Computed values

HSE06 run on wurtzite GaN in P63mc, Mo on Ga's site, charge +2, spin 1/2, about Cs symmetry, nucleus: Ga with 4 N at 1.92 to 2.03 Å, 3.27 Å from the atom with the most spin (remark: the isotropic part lacks core polarization) finished: principal value of A(⁶⁹Ga) closest to zero = 2.64 MHz, middle principal value of A(⁶⁹Ga) by magnitude = 3.95 MHz, largest-magnitude principal value of the ⁶⁹Ga hyperfine tensor = 5.12 MHz
HSE06 run on β-Ga2O3 in C2/m, Re substituting for Ga, charge +2, spin 1, on the Ga site with 6 O at a mean 2.00 Å, about C1 symmetry, nucleus: Ga with 4 O at 1.81 to 1.92 Å, 3.41 Å from the atom with the most spin (remark: the isotropic part lacks core polarization) finished: principal value of A(⁶⁹Ga) closest to zero = 29.2 MHz, middle principal value of A(⁶⁹Ga) by magnitude = 29.4 MHz, largest-magnitude principal value of the ⁶⁹Ga hyperfine tensor = 35.7 MHz